{"formula": "hydroxylated wurtzite ZnO(0001), with 5.6 bridging OH per nm²", "case": "surface Zn atom (bonded to 4 O; 1.3 Å below the adsorbate-free surface's top heavy atom) beside the adsorbed product of the step O-H* + GaCl3 → O-GaCl2* + HCl, coverage 0.92 per nm²", "xc": "r²SCAN ΔSCF on r²SCAN+rVV10 geometries", "remark": "its lab check passed, but had no case like this; the slab has an unscreened polarization field; the product may have lower forms", "final-state (screening) part of the Zn 2p3/2 shift (relative to the substrate's own line) [eV]": 0.21}